Simulation summary

## CaCu5-type YbNi5, Fe_Ni (8-fold site), 1 in every 30 substituted
PBEsol results
substitution energy: 0.18 eV

## A15 Mo3Ge (Pm-3n, No. 223), Ta_Ge, 1 in every 8 substituted
HSE06 results
substitution energy: 1.10 eV

## α-BaZrP2O8 (C2/m), S substituting for O (site 2 of 3), 1 in 32
HSE06 results
substitution energy: 2.75 eV

## Ti2W4CN5 (P3m1, No. 156), Cl_C, 1 in every 4 substituted
HSE06 results
remark: doubtful: this method may have relaxed the cell to another structure than the given one
substitution energy: 1.88 eV